Calculated properties

- Na2AcYTe2S2 [P2/m]: DD-RSH-CAM computed band-gap energy 2.77 eV
- W$_{4}$S$_{5}$Se$_{3}$ [Pm]: r2SCAN0 (remark: doubtful) computed band-gap energy 0.59 eV
- HgCdO$_{2}$ [Pmmn]: BEEF-vdW computed band-gap energy 0.00 eV
- Mg$_{2}$SiO$_{4}$ (magnesium orthosilicate) [I$\bar{4}$2d]: r²SCAN computed band-gap energy 5.27 eV [experiment: Mg2SiO4 (forsterite, Pnma): band gap 8.8 eV]
- ZnS (zinc sulfide) [P6$_{3}$mc], uniaxial ε_[1$\bar{1}$00] = +1%, ε$_{⊥}$ = 0: HSE06 computed band-gap energy 3.22 eV [experiment: unstrained ZnS (β, F-43m): band gap 3.6 eV (0 K)]
- Ga$_{2}$In$_{5}$P$_{3}$As$_{4}$ [R3m], at the lattice parameters of In$_{5}$Ga$_{2}$P$_{3}$Sb$_{4}$: LDA computed band-gap energy 0.00 eV
- CdMg$_{3}$Se$_{4}$ [Cm]: PBEsol computed band-gap energy 1.89 eV
- InAlSc [F$\bar{4}$3m]: HSE12s computed band-gap energy 0.00 eV